With DFT (PBEsol), we obtain for ordered Hf₀.₇₅Ti₀.₂₅C (P4/mmm, tetragonal) (remark: without LO-TO splitting) a highest optical phonon frequency at Γ of 715 cm^-1.